Q: What does r²SCAN on HSE06 geometries give for C on O's site next to interstitial Cu in alpha-quartz SiO2 (space group P3221) (charge 0, spin 1/2, about C1 symmetry, nucleus: O with 2 Si at 1.61 to 1.63 Å, 3.71 Å from the atom with the most spin) (remark: in a test radical the isotropic part was over 25% off the all-electron value)?
A: The ¹⁷O isotropic hyperfine coupling constant is -5.51 MHz and the anisotropic ¹⁷O hyperfine coupling constant b (A∥ = a + 2b) is -0.94 MHz.

Task: estimate the r²SCAN on HSE06 geometries result for a Si substitutional on Hf in m-hafnium(IV) oxide (charge +1, spin 1/2, about C1 symmetry, nucleus: O with 3 Hf at 2.04 to 2.14 Å, 2.71 Å from the atom with the most spin) (remark: in a test radical the isotropic part was over 25% off the all-electron value).
Answer: ¹⁷O isotropic hyperfine coupling constant -7.80 MHz and anisotropic ¹⁷O hyperfine coupling constant b (A∥ = a + 2b) -6.73 MHz